Computed values

tetragonal SrSnO<sub>3</sub>, biaxial ε<sub>∥</sub> = -3%, (001) plane; N12; calculated band gap E<sub>g</sub> 2.51 eV [experimental value: unstrained SrSnO3 (perovskite, Pnma): optical gap 4.06 eV]
C<sub>10</sub>H<sub>2</sub>F<sub>4</sub>O<sub>2</sub>Se [P-1, no. 2]; HSEsol; calculated band gap E<sub>g</sub> 3.96 eV
In3Al2PSb4 [C2]; DFT (PBEsol); calculated band gap E<sub>g</sub> 0.43 eV
F [C2/m]; r2SCAN-L; calculated band gap E<sub>g</sub> 2.95 eV
LiTiPb<sub>2</sub>O<sub>6</sub> [R3, no. 146], uniaxial strain ∥ [1-100]: +1.5%; r2SCAN meta-GGA; calculated band gap E<sub>g</sub> 0.00 eV
Ru2Co2Ni5 [C2/m], on the lattice of Fe2Co2Ni5; DFT (PBEsol); calculated band gap E<sub>g</sub> 0.00 eV
Ra<sub>4</sub>SrTe<sub>5</sub> [R-3m, no. 166], in the Ba<sub>4</sub>SrTe<sub>5</sub> lattice; HSE06 hybrid DFT; calculated band gap E<sub>g</sub> 2.37 eV
BaSrCrSnO<sub>6</sub> [F-43m, no. 216], ε<sub>biax</sub> = +3% in the (001) plane, all other strains zero; DFT (PBEsol); calculated band gap E<sub>g</sub> 0.00 eV